First-principles data

According to transition-state theory on r²SCAN+rVV10 (no better than guessing on published processes), the initial uptake of tricarbonyl(trimethylenemethane)ruthenium after the inhibitor acetylacetone (enol) (100 Pa; a full layer wherever it stays) on wurtzite CoO(0001) with 5.7 bridging OH per nm² (a model of cobalt's native oxide) versus amorphous SiO2 with 4.1 OH per nm² (gas-phase precursor at a pressure of 10 Pa) (remark: this method missed its lab check on sticking probabilities; first steps on ideal surfaces, not a film's selectivity; one patch of a glass that a learned potential made; the reference surface relaxed to a lower form; the slab has a lower form; this approach missed its lab check on selectivity; uptake on oxidised Co is rough) has a lg of the uptake rate on surface-oxidised Co relative to that on SiO2, at 150 °C of -18.8.